Nb3WCrSiB2 in Fmm2 by r²SCAN => volume 12.9 Å³ per atom